Simulation summary

With ωB97M-V/SMD//B3LYP-D4 with no outer waters, we obtain for [WO3(C6H4NO2)(OH)]²⁻ in aqueous solution (distorted octahedral, singlet, ligand bound by 1 carboxyl O and 1 ring N; ligand, in any protonation state: picolinate) a Wiberg bond index between W and the carboxyl O of the ligand of 0.28, a Wiberg bond index (WBI) for W–N(ligand ring) of 0.23, a min. WBI(W=O) of 1.36, a largest W=O Wiberg bond index of 1.44 and a WBI of the W–O(hydroxide) bond of 0.52.